Compound, Symmetry, Case, Method, Remark, Result
O/RuAl(110) with 4.0 O atoms nm⁻² adsorbed on the originally clean surface, -, 1.00 nm² supercell, r²SCAN+rVV10, "a rebuilt layer, which a real surface needn't reach; r2SCAN+rVV10's magnetism here may be an artefact", "q_Al from Bader analysis, averaged over surface Al with 1 bonded added O, after modification 2.04 e; d_bb(Al–Ru), mean over intact back bonds, before modification, surface Al bonded to 1 added O 2.571 Å; mean Al–Ru back-bond length after modification, intact back bonds of surface Al bonded to 1 added O 2.548 Å"
the aqueous cleavage of the Ga-As bond of GaCl2(H2O)-AsH2 (a cluster model of GaAs) by HBr, -, "3 further explicit waters, etchant at 1 mol/L, its parts already together, a path on which the metal first binds the new group", PBE0-D3(BJ)/SMD//B3LYP-D4, this method missed its lab check; includes the metal's uptake of water; the metal may hold too few waters, "free energy of activation for the first step (Ga–Br bond formation with Ga–O bond scission and H transfer) measured from the separated reactants at 25 °C 37.8 kJ mol⁻¹; Gibbs free energy of the first intermediate (bond intact, new non-water ligand on the metal) relative to the separated reactants at 25 °C -16.0 kJ mol⁻¹; free energy of the hydrogen-transfer transition state TS2 with respect to the isolated reactants at 25 °C 23.8 kJ mol⁻¹"
thermal Ni ALD on Ni(111) using Ni(Me-amd)2 followed by O2, -, "doses: 10 Pa for 2 s then 100 Pa for 10 s, with 5 s purges, Me-amd: N,N'-dimethylacetamidinate", a mean-field microkinetic model on r²SCAN+rVV10//rev-vdW-DF2 (worse than guessing on published processes), "this model missed its lab check; the growth of metal is probably false, as such processes give oxides; the model has no sink for the precursor's carbon, so any that stays limits growth; saturation is unsure, as dense layers rebuild the surface", "lowest deposition temperature within the ALD window, scanned from 50 to 400 °C 300 °C"
Al(CH3)2Cl on Al/Co-terminated CoAl(110) with 6.6 preadsorbed Cl atoms/nm², -, supercell area of 0.91 nm², rev-vdW-DF2, an adsorbed state may be short-lived, shortest adsorbate-surface Al-Al bond length 2.92 Å; smallest bond length between Al of the adsorbate and Co of the surface 2.96 Å; smallest bond length between Cl of the adsorbate and Co of the surface 2.33 Å; length of the longest Al-C bond within the adsorbed species 1.97 Å; aluminum–chlorine bond length in the adsorbate 2.28 Å
Al3Pt2, P-3m1, "substrate-free layer, 0.8 nm thick, parallel to the (10-10) plane, 7 atomic planes thick, aluminum outermost on each side", DFT (r2SCAN), not checked against measurements, energy per atom relative to the bulk crystal at 0 K (excess atoms referenced to Al metal) 0.342 eV atom⁻¹; E_excess/A_nominal at 0 K (surplus atoms vs. metallic Al) 1.38 J/m2
polar orthorhombic (Pca21) HfO2 with Sc on 9.38% of the cation sites and V on 9.38% of the cation sites, -, "σ = 0, Hf26Sc3V3O64 SQS (one configuration), monodomain, direction 1 = longest axis, direction 3 = +P defined from the fluorite structure", r²SCAN+rVV10, "not checked against measurements; uncertain, as one strain is very soft; functionals disagree widely", piezoelectric charge constant d33 -4.4 pm/V
a single Mo adatom at a B step (with a triangular microfacet) of Pd(111), -, -, RPBE, "the adatom is metastable, as it's lower once it enters or rearranges the surface; functionals disagree on its spin; the slab's magnetism may be an artefact", step-foot site energy referenced to the terrace -1.272 eV
hexagonal BN, -, "Be-for-B substitution paired with a Be-for-B substitution, at the measured lattice, charge -1, spin 1/2, about C2 symmetry, nucleus: N with 3 B at 1.43 to 1.47 Å, 2.44 Å from the atom with the most spin, mean of 2 alike", r²SCAN on HSE06 geometries, -, spin-up minus spin-down electron count in the atom's Voronoi cell 0.035 electrons
gaseous Mo(OSiH2OSiH2OSiH2OSiH2Cl)Cl4, -, -, ωB97X-D3(BJ), -, μ_tot 3.13 D
"zinc-blende-type AlN alloyed with Ga and Lu at cation fractions of 16.7% and 16.7%, respectively", -, "relaxed lattice parameters and positions (zero stress), one Al32Ga8Lu8N48 SQS, no configurational averaging", r²SCAN+rVV10, not checked against measurements, lattice constant a 4.505 Å
single-layer PtSe2 stacked on polar single-layer CuGaP2Se6, -, "√3×√3 overlayer rotated by 30° on a 1×1 polar layer strained to match it, the polar layer's out-of-plane polarization pointing away from PtSe2, which sits on the face lacking Cu", r²SCAN+rVV10, not checked against measurements, "valence-band offset ΔE_v (PtSe2 minus polar layer) 0.241 eV; valence band maximum of PtSe2 relative to the vacuum level below the polar layer -5.430 eV; conduction-band offset (CBO) of PtSe2 with respect to the polar layer 0.627 eV; conduction-band minimum (CBM) energy of PtSe2, with the vacuum level below the polar layer set to zero -3.851 eV"
amorphous ternary oxide containing gallium and zinc in a mole ratio of 1 to 2, -, "O atom (bonded to 1 Ga and 3 Zn at 1.87 to 2.45 Å), defect-free, melt-quenched sample 5", r²SCAN with semicore states, such values missed their lab check; a learned potential made the glass, ¹⁷O quadrupolar coupling constant C_Q 2.96 MHz